Relaxed structures from a DFT study of interstitial H near the interface of SiO2 on relaxed Si0.25Ge0.75(001)

They can include metastable forms and reference structures, such as a clean host or a free molecule. Learned potentials proposed many of the starting structures, and made any amorphous part.

A periodic cell (Ge140H9O144Si132, charge -1), relaxed in HSE06:
425
Lattice="11.2212 11.2212 0 -11.2212 11.2212 0 0.0683 0.5976 30.4881" pbc="T T T"
O -0.659 5.576 0.102
O -0.658 16.794 0.102
O -0.082 0.309 0.361
O -5.835 9.29 0.449
O -7.634 11.108 0.447
O -0.08 11.535 0.36
Ge 1.67 7.42 0.493
O 5.386 9.289 0.459
O 3.589 11.109 0.458
Ge -4.541 12.395 0.499
Ge 6.68 12.393 0.503
Ge 1.668 18.638 0.491
Si 4.799 4.823 0.728
Si -4.534 6.378 0.74
Si 4.799 16.042 0.726
Si -4.532 17.599 0.745
Si 0.977 1.475 0.805
Si -1.133 10.371 0.829
Si 10.087 10.367 0.831
Si 0.979 12.699 0.808
Si -1.581 4.498 0.893
Si -1.581 15.718 0.896
Si -5.337 8.371 1.718
Si 5.886 8.37 1.726
Si -8.455 11.588 1.815
Si 2.765 11.592 1.824
Ge 2.906 5.812 1.877
Ge -5.55 14.154 1.931
Ge 5.669 14.153 1.932
Ge 2.904 17.031 1.875
Ge 0.099 8.642 1.966
Ge -2.875 11.412 2.03
Ge 8.345 11.409 2.032
Ge 0.098 19.859 1.967
Ge -0.158 3.038 2.097
Ge -0.158 14.26 2.101
Ge -2.901 5.751 2.327
Ge -2.899 16.97 2.332
Ge 1.458 4.401 3.333
Ge -6.932 7.277 3.274
Ge 4.29 7.273 3.283
Ge -4.166 9.819 3.317
Ge 7.057 9.819 3.326
Ge -9.634 10.023 3.309
Ge 1.583 10.024 3.317
Ge -7.054 12.825 3.322
Ge 4.167 12.832 3.332
Ge 1.457 15.624 3.338
Ge -1.363 7.277 3.426
Ge -1.363 18.498 3.432
Ge -1.511 1.608 3.509
Ge -1.512 12.829 3.512
Ge -4.206 15.412 3.587
Ge 7.016 15.414 3.584
Ge 0.046 0.143 4.731
Ge -5.629 11.311 4.681
Ge 5.59 11.312 4.687
Ge 0.041 11.368 4.741
Si 2.829 3 4.755
Ge -5.651 5.763 4.773
Ge 0.031 5.786 4.775
Ge 5.572 5.757 4.784
Si -8.31 8.624 4.752
Si -2.749 8.615 4.829
Si 2.911 8.625 4.756
Si 8.475 8.613 4.839
Si 2.826 14.23 4.767
Ge 0.03 17.007 4.781
Si -2.784 2.943 4.988
Si -2.783 14.164 4.993
Ge 1.435 1.595 6.133
Ge -4.161 7.168 6.146
Ge 1.474 7.218 6.126
Si -6.988 9.979 6.15
Ge 1.439 12.815 6.144
Ge 1.473 18.447 6.129
Si -1.36 4.382 6.198
Si 4.177 4.359 6.152
Ge 7.052 7.176 6.157
Si -1.365 9.986 6.156
Si 4.232 9.978 6.155
Si 9.87 9.991 6.154
Ge -4.224 12.708 6.191
Ge 7.001 12.708 6.19
Si -1.364 15.607 6.206
Si 4.18 15.603 6.156
Ge 2.833 5.757 7.548
Ge -5.59 8.6 7.541
Ge 0.019 8.602 7.549
Ge -8.373 11.379 7.548
Ge 5.589 14.201 7.535
Ge 0.028 2.985 7.572
Ge -2.76 5.765 7.58
Ge 5.624 8.606 7.557
Ge -2.749 11.346 7.58
Ge 8.477 11.336 7.57
Ge 2.851 11.378 7.56
Ge -5.631 14.192 7.55
Ge 0.027 14.21 7.574
Ge -2.765 16.991 7.587
Ge 2.824 16.994 7.566
Ge 0.022 19.822 7.562
Ge 1.444 4.361 8.996
Ge -6.999 7.201 8.975
Ge -1.39 7.202 9.002
Ge 4.198 7.194 8.968
Ge -9.768 9.975 9
Ge -4.161 9.952 8.996
Ge 1.426 9.979 8.996
Ge 7.054 9.977 8.999
Ge -7.018 12.81 9.009
Ge -1.381 12.803 8.998
Ge 4.195 12.847 9.002
Ge 9.835 12.799 8.986
Ge -4.177 15.562 8.995
Ge 1.438 15.586 9.008
Ge 7.052 15.554 8.983
Ge -1.402 18.434 9.015
Si -2.745 2.975 10.389
Ge -0.006 5.737 10.399
Si 2.789 8.549 10.361
Si -2.785 8.59 10.401
Si 8.413 8.596 10.407
Ge -5.576 11.385 10.397
Ge 0.034 11.399 10.426
Ge 5.668 11.467 10.37
Si -8.38 14.221 10.406
Si -2.752 14.196 10.388
Si 2.824 14.22 10.417
Ge -5.616 16.996 10.382
Ge -0.009 16.969 10.399
Ge 5.611 16.978 10.375
Si 2.854 19.807 10.395
Ge 0.022 22.603 10.412
H 5.449 8.773 10.573
Si 4.517 9.693 11.479
Si -6.979 9.967 11.744
Si -1.404 9.967 11.735
Si -1.418 21.186 11.733
Si -1.397 4.332 11.77
Ge -4.192 7.181 11.77
Ge 1.424 7.152 11.763
Ge -9.765 12.835 11.799
Ge -4.136 12.822 11.792
Ge 1.513 12.788 11.84
Ge 7.086 12.855 11.801
Si -1.38 15.538 11.779
Si -7.006 15.598 11.762
Si 4.215 15.591 11.764
Ge -4.194 18.402 11.8
Ge 1.45 18.377 11.76
Ge 3.067 11.246 13
Ge -2.796 5.723 13.145
Ge -0.033 8.562 13.104
Ge -8.31 11.387 13.144
Ge -2.781 16.931 13.136
Ge -0.043 19.771 13.086
Ge 0.017 3.014 13.223
Ge 2.832 5.728 13.205
Ge -5.637 8.578 13.186
Ge -2.727 11.365 13.182
Ge 8.476 11.362 13.182
Ge 0.042 14.212 13.208
Ge -5.565 14.284 13.16
Ge 5.643 14.281 13.181
Ge 2.828 16.936 13.206
Ge 5.609 8.547 13.271
Ge 1.451 9.988 14.369
Ge 1.398 21.179 14.412
Ge -1.386 7.098 14.544
Ge 4.309 12.791 14.54
Ge -1.383 18.308 14.549
Ge -4.128 9.918 14.572
Ge 7.098 9.924 14.613
Ge -6.879 12.829 14.572
Ge -1.366 12.818 14.633
Ge 9.836 12.817 14.632
Ge 4.133 18.42 14.633
Ge 1.454 4.35 14.722
Ge 4.125 7.191 14.673
Ge 1.453 15.556 14.724
Ge -4.21 15.679 14.68
Ge 6.998 15.685 14.683
Si -2.712 8.525 15.932
Si 2.645 8.616 15.923
Ge 0.118 11.334 15.916
Si -2.698 19.744 15.945
Si 2.659 19.826 15.923
Ge 0.095 22.567 15.94
Ge -5.459 11.367 15.987
Ge 5.757 11.392 15.991
Si -8.326 14.098 16.038
Si 2.905 14.089 16.026
Si -2.786 14.234 15.986
Si 8.427 14.242 15.989
Ge 0.015 5.825 16.125
Ge 5.571 5.913 16.147
Ge 0.022 17.039 16.127
Ge 5.566 17.151 16.14
Ge -7.448 10.383 17.026
Ge 3.777 10.384 17.026
Si -0.903 9.522 17.089
Si -9.17 12.092 17.112
Si 2.056 12.092 17.106
Si -0.896 20.734 17.107
Si 0.821 7.843 17.252
Si -4.006 12.776 17.337
Si 7.214 12.781 17.344
Si 0.831 19.053 17.259
Si -4.159 7.389 17.427
Si 7.067 7.38 17.429
Si -6.945 15.513 17.383
Si 4.267 15.518 17.371
Ge -1.308 4.209 17.476
Ge -1.306 15.426 17.482
H -0.29 3.169 17.969
H -0.288 14.386 17.972
O -2.812 12.143 18.303
O 8.416 12.142 18.302
O -3.47 6.279 18.385
O -3.468 17.492 18.392
O 3.309 5.071 18.503
O -4.723 8.546 18.467
O 6.5 8.538 18.466
H -7.251 10.029 18.498
H 3.966 10.034 18.501
Si -5.674 13.886 18.537
Si 5.545 13.896 18.533
O 3.304 16.292 18.501
O -1.326 9.965 18.625
O -1.316 21.185 18.64
O -9.362 12.05 18.773
O 1.855 12.052 18.768
O 1.007 7.709 18.904
O 1.022 18.924 18.91
O -6.858 12.83 18.97
O 4.358 12.84 18.957
Si -2.334 5.494 19.217
Si -2.329 16.714 19.224
Si -2.206 11.092 19.37
Si 9.015 11.093 19.373
O 0.907 5.226 19.657
Si -8.291 12.816 19.712
Si 2.928 12.815 19.706
O 0.906 16.444 19.666
Si 2.395 4.631 19.763
O -1.275 6.59 19.789
Si 2.395 15.85 19.764
O -1.27 17.816 19.787
O 2.29 3.051 19.872
O 2.288 14.271 19.877
O -5.005 14.391 19.924
O 6.187 14.399 19.934
Si 0.325 6.704 19.971
Si -4.556 9.163 19.953
Si 6.666 9.159 19.951
O -3.498 10.374 20.041
O 7.723 10.372 20.037
Si 0.33 17.924 19.976
O -3.069 4.807 20.497
O -5.997 9.701 20.494
O 5.226 9.697 20.492
O -1.243 11.836 20.464
O 9.973 11.84 20.47
O -3.062 16.034 20.509
O -4.069 8.017 21.008
O 7.153 8.013 21.006
Si -4.505 15.477 20.984
Si 6.709 15.483 20.985
O -5.628 16.638 21.058
O 5.6 16.656 21.063
O 2.997 5.14 21.16
O -8.032 12.217 21.174
O 3.194 12.21 21.165
O 3.003 16.36 21.158
O 3.996 7.518 21.277
O 3.99 18.744 21.279
O 0.667 7.154 21.481
O 0.667 18.378 21.486
Si 4.237 5.982 21.71
Si -6.785 9.005 21.734
Si 4.438 9.002 21.732
Si 4.237 17.209 21.71
Si -0.646 11.474 21.934
Si 10.57 11.476 21.939
O -8.078 9.839 22.201
O 3.144 9.836 22.199
O -1.148 9.962 22.17
O -10.263 11.458 22.183
O 0.962 11.461 22.181
O -1.156 21.187 22.175
Si 2.571 11.349 22.364
Si -8.656 11.351 22.37
O -4.357 14.711 22.386
O 6.864 14.721 22.388
Si -4.278 8.007 22.614
Si 6.943 8.002 22.611
O -5.671 8.805 22.921
O 5.551 8.802 22.919
O -1.297 12.47 23.02
O 9.925 12.474 23.027
Si 0.506 6.908 23.064
Si 0.507 18.134 23.069
O -4.32 6.497 23.169
O -4.324 17.711 23.164
O 4.22 5.837 23.319
O 4.22 17.061 23.319
O -0.2 5.494 23.386
O -3.066 8.695 23.376
O 8.157 8.682 23.377
O -0.201 16.721 23.39
Si -1.546 9.154 23.494
Si -1.549 20.375 23.498
O -0.466 8.003 23.719
O -0.46 19.232 23.724
O 1.929 6.999 23.808
O -8.119 11.879 23.803
O 3.111 11.878 23.797
O 1.93 18.222 23.811
Si -4.638 14.27 23.904
Si 6.583 14.277 23.906
O -6.008 13.441 24.053
O 5.214 13.446 24.057
O -3.485 13.235 24.349
Si -1.875 13.182 24.345
O -1.343 3.462 24.368
O 7.737 13.243 24.351
Si 9.346 13.185 24.352
O -1.35 14.684 24.353
Si 3.207 6.307 24.491
Si 3.209 17.53 24.493
Si -1.08 5.004 24.648
Si -1.084 16.223 24.647
Si -4.047 5.929 24.662
Si -4.05 17.146 24.659
O -2.449 5.838 24.839
O -1.542 10.08 24.78
O -4.651 15.642 24.787
O 6.569 15.647 24.79
O -2.451 17.059 24.838
O -1.556 21.3 24.784
Si -7.127 12.604 24.861
Si 4.095 12.606 24.861
O 2.801 5.013 25.349
O 3.929 7.387 25.446
O 2.802 16.236 25.351
O 3.933 18.609 25.446
O -4.696 6.989 25.713
O 6.521 6.986 25.708
O -1.397 12.447 25.706
O 9.818 12.445 25.712
O -8.007 13.669 25.686
O 3.209 13.668 25.682
O -6.458 11.579 25.939
O 4.762 11.584 25.943
O -0.248 5.166 26.014
Si -0.987 10.916 25.999
Si 10.227 10.913 26.002
O -0.254 16.374 26.015
O 0.625 10.78 26.11
O 0.618 21.995 26.109
Si 3.227 3.88 26.406
Si -6.03 7.595 26.44
Si 5.19 7.596 26.438
Si 3.226 15.1 26.405
O -5.999 9.161 26.864
O 5.224 9.163 26.859
O -6.565 15.425 27.077
O 4.657 15.419 27.077
Si -6.707 10.587 27.21
Si 4.516 10.587 27.213
O -1.631 10.308 27.353
O 9.585 10.306 27.357
O -8.314 10.44 27.366
O 2.91 10.437 27.368
Si -9.795 11.029 27.494
Si 1.43 11.03 27.496
O 2.19 3.84 27.616
Si -0.489 5.086 27.599
O 2.19 15.061 27.616
Si -0.492 16.301 27.6
O 5.011 6.722 27.787
O -9.898 12.602 27.792
O 1.33 12.602 27.8
O 5.009 17.938 27.787
O -1.992 5.586 27.954
O -1.993 16.803 27.957
O -0.275 3.562 28.144
O -0.274 14.779 28.15
Si -5.982 16.396 28.222
Si 5.24 16.392 28.22
O 0.583 6.096 28.282
O -4.421 15.989 28.343
O 6.802 15.988 28.338
O 0.581 17.314 28.279
Si 1.178 2.866 28.381
Si 1.181 14.087 28.386
O -6.179 11.166 28.646
Si -0.913 9.758 28.692
O 0.644 10.234 28.665
O 5.041 11.161 28.652
Si -0.915 20.977 28.694
O 0.642 21.455 28.665
O -0.87 8.161 28.856
O -0.87 19.38 28.855
Si -3.15 5.438 29.069
Si -3.151 16.659 29.073
Si 0.179 7.087 29.502
Si 0.178 18.305 29.5
O -3.691 6.833 29.74
H -3.792 13.544 29.738
H 7.428 13.543 29.741
O -6.7 16.208 29.655
O 4.524 16.202 29.654
O -3.689 18.054 29.745
O 1.561 2.825 29.94
O -1.717 10.39 29.933
O 9.503 10.384 29.937
O 1.566 14.051 29.944
O -2.552 4.482 30.25
Si -6.113 11.333 30.285
Si 5.107 11.331 30.291
O -2.553 15.702 30.255
H 2.742 9.033 30.434
H 2.741 20.252 30.434
